[r2SCAN-L] CsKRb2Ca4As4 (I4mm) (remark: doubtful: it includes the strain energy of another functional's geometry): excess enthalpy over a mechanical mixture of P4mm CsRbCa2As2 and P4mm KRbCa2As2 = 0.764 meV atom⁻¹
[PBEsol] Y2Pd3CuGa4 (P-4m2), neutral yttrium monovacancy (V_Y), 30-atom simulation cell: D(E) averaged from about 0.4 eV below to about 0.4 eV above EF = 0.551 states/eV per atom
[HSE06] (11-20)-oriented YScAu2Ga2 surface (P-3m1), 8.8 Å thin film (remark: doubtful: it includes the strain energy of another functional's geometry): surface energy per unit area = 1.53 J/m^2
[HSE06] SnSi3 (P3m1), Sb substituting for Si (site 3 of 9), 1 in 27: substitution energy E_sub = 0.80 eV
[HISS] ordered Sr0.2Ca0.8O (C2/m), phosphorus-on-oxygen substitution (P_O) (next to 4 Ca and 2 Sr), 1 in every 15 substituted: calculated largest eigenvalue gap in the neighborhood of the Fermi level = 1.986 eV, calculated energy of the lowest unoccupied state relative to the highest occupied state = 1.854 eV, M_tot per cell = 1 Bohr magnetons, largest atomic spin magnetic moment = 0.584 Bohr magnetons
[HSE12s] Ti5O9 (P-1): largest atomic spin magnetic moment = 0.658 Bohr magnetons
[PBEsol] MnFe3Co (Cm) (remark: doubtful): total magnetic moment per atom = 0.02 Bohr magnetons per atom
[r2SCAN] Ga7P3As3Sb (R3m), In substituting for Ga (site 5 of 7), 1 in 21: a = 4.003 angstrom, c = 68.72 angstrom, ⟨d⟩ from the doped site to its 4 NNs = 2.570 angstrom, relative variation of the volume per atom = 1.111 %
[LDA] Ti2NbMoSe8 (P1), S substituting for Se (site 1 of 4), 1 in 32: D(E) averaged from about 0.4 eV below to about 0.4 eV above EF = 0.550 states/eV per atom
[HSE06] ZrRu2Si2 (I4/mmm): bulk modulus B0 = 211 GPa
[rVV10] In2HfSe3 (P21/m): bulk modulus B0 = 30 GPa
[DD-r2SCANH] InAl3P3As (Cm), neutral arsenic monovacancy (V_As), 48-atom simulation cell: calculated energy of the lowest unoccupied state relative to the highest occupied state = 1.124 eV, M_tot per cell = 1 Bohr magnetons, largest atomic spin magnetic moment = 0.122 Bohr magnetons
[PBEsol] Cu4Cd2Ge2SeSTe6 (Cm): formation enthalpy = -0.19 eV atom⁻¹
[LDA] Ti2AlC MAX phase (P63/mmc): D(E) averaged from about 0.4 eV below to about 0.4 eV above EF = 0.410 states/eV per atom
[HSE06] Sc2CoAl3 (P63/mmc), neutral Sc vacancy, 36-atom cell: D(E) averaged from about 0.4 eV below to about 0.4 eV above EF = 0.391 states/eV per atom
[PBEsol] (11-20)-oriented Pt2NiCuAl6 surface (P3m1), 6.2 Å thin film: surface energy per unit area = 1.58 J/m^2
[HSEsol] TiSe2 (C2/m): D(E) averaged from about 0.4 eV below to about 0.4 eV above EF = 0.150 states/eV per atom
[PBEsol] Zr3V2C5 (R-3m), titanium-on-zirconium substitution (Ti_Zr) (site 2 of 2), 1 in every 12 substituted (remark: doubtful: the cells may differ in a second way, such as a distortion that only some of them made, so their differences needn't come from the stated change): substitution energy E_sub = 0.00 eV
[HSE06] Pd4NiIn5 (P4/mmm) (remark: doubtful: it includes the strain energy of another functional's geometry): formation enthalpy = -0.61 eV atom⁻¹
[SOGGA] Ag2FeGeSe4 (Pm), Sb substituting for Ge, 1 in 4 (remark: doubtful: it includes the strain energy of another functional's geometry): substitution energy E_sub = 0.63 eV
[PBEsol] Mo2MnV2Co (C2/m): volume per atom = 12.7 A^3/atom
[SG4] L12 PdCu3: D(E) averaged from about 0.4 eV below to about 0.4 eV above EF = 0.404 states/eV per atom
[MS0] Y2IrIn (P4/mmm), mercury-on-indium substitution (Hg_In), 1 in every 8 substituted (remark: doubtful: it includes the strain energy of another functional's geometry): substitution energy E_sub = -0.16 eV
[HISS] RhBr3 (C2/m), atomically thin sheet, 3 layers thick: calculated smallest direct gap = 3.431 eV